Simulation summary

PBEsol on HSE06 geometries predicts that interstitial Li paired with N incorporated on the O sublattice (Liᵢ–N_O) in low quartz (SiO₂) (charge -1, spin 1/2, about C1 symmetry, nucleus: Li with 3 O at 1.85 to 2.10 Å, 1 N at 1.89 Å and 1 Si at 2.51 Å, part of the defect, 2.7 Å from the atom with the most spin) (remark: this charge is never the stable one) has a ⁷Li isotropic hyperfine coupling constant of 2.66 MHz, an anisotropic ⁷Li hyperfine constant b (A∥ = a + 2b) of 0.76 MHz, a ⁷Li quadrupole coupling constant (QCC) of 0.26 MHz and a ∫(ρ↑ − ρ↓) dV over the atom's Voronoi cell of 0.005 electrons.

HSE06 ΔSCF on r2SCAN geometries predicts that Ti incorporated on the In sublattice paired with Si incorporated on the In sublattice (Ti_In–Si_In) in bixbyite In₂O₃ (charge +2, on the In site with 6 O at 2.13 to 2.23 Å, atom: Ti with 6 O at 1.85 to 2.35 Å, part of the defect) (remark: such values missed their lab check, which had only other elements) has a ΔE_B(Ti 2p) relative to Ti_In (q = +1) of 0.08 eV.

r2SCAN+rVV10 gives a free-standing (101) slab of tetragonal (P42/nmc) Hf₀.₅Zr₀.₅O₂ with 6 cation layers (indices on a 3.6×3.6×5.2 Å cell, alternating Hf and Zr planes, no adsorbates, 2 Sc substituting Hf plus 1 O vacancy per 45 Å² supercell, dopants in the mid-film layers) (remark: not checked against measurements; the doped film is only metastable) an average effective coordination number (ECN) of scandium atoms of 6.6, an average bond length d_avg at the Sc site of 2.195 Å, a mean Sc Bader charge of 2.14 e, a minimum distance between scandium atoms of 3.51 Å, a nearest oxygen vacancy–scandium distance of 4.20 Å and an average change in bond vectors far from the dopants of 0.12 Å.

hybrid DFT (HSE06) gives Zn on Al's site next to interstitial H in α-Al2O3 (space group R-3c) (charge +1, spin 1/2, about C1 symmetry, nucleus: Al with 6 O at 1.82 to 1.98 Å, 1.89 Å from the atom with the most spin) (remark: the isotropic part lacks core polarization) a smallest-magnitude principal value of the ²⁷Al hyperfine tensor of -22.1 MHz, a ²⁷Al principal hyperfine constant A_ii (middle in magnitude) of -24.8 MHz and a ²⁷Al principal hyperfine constant A_ii (largest in magnitude) of -25.3 MHz.

DFT (r2SCAN) gives an extra Ge atom in phosphosilicate glass with one P to eight Si (charge +3, mean over cells' lowest sites) (remark: this method missed its lab check; the glass is a bond-switching model) a d_min(Ge–X), X = any neighbouring atom of 1.75 Å.

DFT-PBEsol gives S diffusion along the coincidence interface between Cu (111) and Ru (0001) (commensurate 13:12 supercell, rotated 16.1°, with Ru strained -2.7%/-2.7%) (remark: the same calculation in r2SCAN missed its lab check; an idealized interface) an energy of substitutional S relative to the lowest-energy S configuration there of 0.00 eV, an energy of the S_Cu–v_Cu pair above the most favourable S configuration there of 0.24 eV and an excess energy of interstitial or interstitialcy S over the most favorable S state there of 0.58 eV.

hybrid DFT (HSE06) predicts that interstitial Cu paired with C incorporated on the O sublattice (Cuᵢ–C_O) in m-HfO₂ (charge 0, spin 1/2, on the O site with 4 Hf at a mean 2.20 Å, about C1 symmetry, nucleus: O with 3 Hf at 2.05 to 2.14 Å, 2.9 Å from the atom with the most spin) has an a_iso(¹⁷O) of -8.67 MHz, a ¹⁷O dipolar hyperfine coupling T (A∥ = a_iso + 2T) of -4.06 MHz, a ¹⁷O quadrupolar coupling constant C_Q of 0.82 MHz, a η_Q of 0.76, a ∫(ρ↑ − ρ↓) dV over the atom's Voronoi cell of 0.027 electrons and a N_s↑ − N_s↓ in the atom's PAW sphere of 0.001 electrons.

HSE06+D3(BJ)//r2SCAN+rVV10 gives a 2-atom Pd cluster on bare GaAs(110) (unreacted with the surface) (remark: the same calculation in r2SCAN+rVV10 missed its lab check; an atom lies within the surface) a ΔE(upright or heaped − flat-lying) of 0.65 eV.

PBEsol ΔSCF on r2SCAN+rVV10 geometries gives a surface Ti atom (bonded to 5 O, and to Cl of the adsorbate; 0.7 Å below the adsorbate-free surface's top heavy atom; one of 2 alike) beside intact adsorbed TaCl5 on bare, unpassivated (101) surface of the anatase polymorph of TiO₂ (surface coverage 0.86 nm⁻²) (remark: its lab check passed, but had no case like this; its calibration, in a metal, may not carry over; less sure, as electrons probably drifted into a level that the hole pulls down; less sure for a transition metal in a compound) a Ti 2p3/2 BE (vs. E_vac of the adsorbate-free surface, one-point calibration to experiment) of 462.87 eV.

r2SCAN+rVV10 predicts that tetragonal (P42/nmc) Hf₀.₅Zr₀.₅O₂ co-doped with La on 6.25% and Gd on 6.25% of the cation sites, with compensating vacancies on 3.12% of the O sites (zero pressure, one Hf₁₄Zr₁₄La₂Gd₂O₆₂ SQS) (remark: the tetragonal cell is distorted, and is tetragonal only on average) has a mass density of 8.156 g/cm³ and an effective frequency of the polar phonons of 222 cm-1.

DFT (r2SCAN) gives Mn on Al's site in YAl3N4 (space group Cm) (an ordered alloy, on the 2a site with 4 N neighbours at a mean 1.95 Å) a minimum Mn–N interatomic distance in charge state +3 of 1.74 Å, a Mn displacement from the ideal lattice site, charge state +3 of 0.18 Å, a minimum Mn–N interatomic distance in charge state +1 of 1.79 Å, a Mn displacement from the ideal lattice site, charge state +1 of 0.07 Å, a minimum Mn–N interatomic distance in charge state 0 of 1.86 Å and a Mn displacement from the ideal lattice site, charge state 0 of 0.09 Å.

hybrid DFT (HSE06) gives Ru incorporated on the Al sublattice (Ru_Al) in AlN (charge +2, spin 1/2, about Cs symmetry, nucleus: Al with 4 N at 1.87 to 1.96 Å, 3.2 Å from the atom with the most spin) (remark: the isotropic part lacks core polarization) a smallest-magnitude principal value of the ²⁷Al hyperfine tensor of 2.03 MHz, a ²⁷Al principal hyperfine constant A_ii (middle in magnitude) of 2.69 MHz and a ²⁷Al principal hyperfine constant A_ii (largest in magnitude) of 9.75 MHz.

dielectric-dependent r2SCAN hybrid on r2SCAN geometries gives Ge-site Ga impurity at the 90-degree Shockley partial dislocation in Ge (space group Fd3̄m) (Burgers vector 1/6⟨112⟩, line along ⟨110⟩, glide plane (111), core structure: glide set, with the single-period reconstruction, one defect per 16.1 Å of line) (remark: the same calculation in r2SCAN missed its lab check in Si; an electronic state is unsure) a defect–dislocation binding energy for q = -1, positive for attraction of 0.23 eV.

ωB97M-V//ωB97X-D3(BJ) predicts that the gas-phase dissociation MnCp(CO)(PF3) → MnCp(CO) + PF3 (remark: not checked against measurements; a ground state's spin is unsure) has a bond dissociation energy at 0 K of 0.85 eV.

RPBE//rev-vdW-DF2 gives CHOH on Ru(0001) with 1.9 chd nm⁻² preadsorbed (1.59 nm² cell, chd: 1,3-cyclohexadiene) (remark: the same calculation in rev-vdW-DF2 missed its lab check on clean surfaces; an adsorbed state may be short-lived) a formation energy w.r.t. CH₄(g) + H₂O(g) + H₂(g) of 2.14 eV.

r2SCAN+rVV10 predicts that Zr(NMe₂)₄ on bare Al(111) (molecularly adsorbed at 0.91 per nm²) has a shortest bond from adsorbate Zr to surface Al of 3.11 Å, a shortest bond from adsorbate N to surface Al of 1.97 Å, a largest change in zirconium-nitrogen bond length on adsorption of 0.335 Å and a largest change in carbon-nitrogen bond length on adsorption of 0.030 Å.

r2SCAN+rVV10 gives the reaction Si-N + HBr → Si-Br + H-N of one molecule with one Si-N bond in amorphous Hf₂Si₂O₅N₂ network (at one 1.78 Å bond picked for a low transition state, with the attacked Si bonded to 2 O and 2 N, and the leaving N to 1 Si and 3 Hf at angles of 98°, 112° and 136° to the bond, before the molecule comes) (remark: a learned potential made the glass) a net atomic charge on the attacked Si (Bader) of 3.15 e and a q_Bader(leaving N) of -1.98 e.

binary-encounter-Bethe (BEB) theory on G0W0 levels//ωB97X-D3(BJ) predicts that gaseous TMCTS (name: 2,4,6,8-tetramethylcyclotetrasiloxane) (remark: this method missed its lab check) has a peak value of the total electron ionisation cross-section Q_ion of 31.4 Å².

r2SCAN+rVV10 gives Co diffusion along the coincidence interface of Cu(111) with two sheets of graphene (commensurate 12:13 surface cells, θ = 16.1°, ε(graphene) = -1.5%, -1.5%) (remark: the same calculation in r2SCAN missed its lab check; an idealized interface) a total activation energy for diffusion along [1̄01] of 1.17 eV, a total activation energy for diffusion along [12̄1] of 1.17 eV, an activation energy difference relative to bulk diffusion, along the easiest direction of -0.94 eV and a Q_gb,min − Q_bulk + E_seg of -0.93 eV.

DFT-PBEsol predicts that Cu substituting for Si at the Σ9 (221)[11̄0] symmetric tilt grain boundary in fluorite CoSi₂ (one segregated atom for every 1.27 nm² of boundary) (remark: not checked against measurements) has a Δ(2γ_int) per solute atom in the Rice-Wang model, solute at its most stable site on either fracture surface (negative = embrittling) of 0.01 eV.

r2SCAN with semicore states gives an O atom (bonded to 4 In at 2.05 to 2.47 Å) (the lower in coupling of 2 such) in amorphous In-Zn oxide (In:Zn = 5:1) (defect-free, quenched sample 7) (remark: such values missed their lab check; a learned potential made the glass) a ¹⁷O NMR quadrupolar coupling parameter C_Q of -3.30 MHz.

DFT (r2SCAN) gives the bound O–vacancy pair, with the vacancy on the N site, in Ta₄N₅ (space group I4/m) (most favorable of the nonequivalent N sites, O surrounded by 5 Ta and 1 N, counting the cost of creating the vacancy, chemical potentials of O from gaseous O₂ and of N from its elemental phase) (remark: not checked against measurements) a solution energy without ZPE correction of -1.46 eV and a solution energy E_sol including zero-point energy of -1.44 eV.

DD-r2SCAN gives N incorporated on the O sublattice paired with Hf incorporated on the Al sublattice (N_O–Hf_Al) in rhombohedral LaAlO₃ (space group R3̄c) (lowest-energy configuration for each charge state) (remark: rough, as the host's stress is far from linear; not checked against measurements) an algebraically smallest eigenvalue of P_ij, the elastic dipole tensor, in the 0 charge state (positive if the crystal expands) of 20.8 eV, an intermediate eigenvalue of the elastic dipole tensor in charge state 0 (positive for lattice expansion) of 21.6 eV and a P_1 in the 0 charge state (elastic dipole principal values ordered P_1 ≥ P_2 ≥ P_3, positive for dilatation of the crystal) of 29.3 eV.

HISS gives an O vacancy with added OH near the interface of nitrided SiO2 on the polar faces of 4H-SiC (interface 1, 4H-SiC(0001) (Si face) against nitrided a-SiO₂, site 0.9 Å into the SiO₂) (remark: one site in one model; a lower structure may be missing; not checked against measurements) a passivation reaction energy (negative if exothermic) exchanging atoms with H2 molecules and O2 molecules (Fermi level at mid-gap of 4H-SiC) of -4.86 eV and a reaction energy for defect + H₂O → passivated defect + 1/2 H₂ (negative if exothermic), Fermi level at midgap of 4H-SiC of -2.10 eV.